DFT results

Task: estimate the r²SCAN result for AlAs₃In₃Sb in #6.
Answer: formation energy per atom -0.4 eV/atom

Q: What does DFT-LDA give for Cs₂Se₄Sn₂Sr in #12 (remark: doubtful: it includes the strain energy of another functional's geometry)?
A: The formation energy per atom is -1.1 eV/atom.

Task: estimate the PET-MAD-S 1.6+D3(BJ) (machine-learned potential) result for LiNa₂Sb in #194.
Answer: formation energy per atom -0.7 eV/atom

Task: estimate the r2SCAN+SOC result for Cu₅Sn in #216.
Answer: formation energy per atom 0.1 eV/atom